Cu<sub>4</sub>Mg<sub>2</sub>SiGeSe<sub>3</sub>S<sub>5</sub> in Cm by DFT-LDA (remark: doubtful: it includes the strain energy of another functional's geometry) => E<sub>mix</sub> (ref. Cu<sub>4</sub>Mg<sub>2</sub>SiGeS<sub>8</sub> and Cu<sub>4</sub>Mg<sub>2</sub>SiGeSe<sub>8</sub>, both Amm2) 3.802 meV atom⁻¹